First-principles data

Mo1 Ta4 in I4/m was studied in r2SCAN+D3(BJ), where its computed band gap equals 0.00 eV.

Within DFT-LDA, the ordered CdSn₀.₅Ge₀.₅As₂(100) surface in I4̄2m (film thickness 11.8 Å) is found to have a computed band gap of 0.34 eV.